Calculated properties

CrSe<sub>2</sub> (chromium diselenide) [P6<sub>3</sub>/mmc] / rev-vdW-DF2 / a 3.195 Å / c 12.75 Å / volumetric mass density 6.186 g/cm^3 / average nearest-neighbor distance ⟨d<sub>NN</sub>⟩ 2.424 Å / distance from chromium to the closest atom in its first coordination shell 2.424 Å / d<sub>max</sub> from Cr to its first coordination shell 2.424 Å
Al<sub>2</sub>Ga<sub>2</sub>InYP<sub>6</sub> [Cm] / PBEsol / volume per atom 22.6 A^3/atom